First-principles data

When PuOI in P4/nmm is calculated with HSE06+D3(BJ), the largest local spin magnetic moment μ_spin is 4.413 Bohr magnetons.
When SrGeF6 in R-3 is calculated with DFT (LDA) (remark: doubtful: it relaxed to a cell whose proportions differ from the given one's by over 8%; without LO-TO splitting), the highest-frequency Γ mode without LO–TO splitting is 603 cm-1.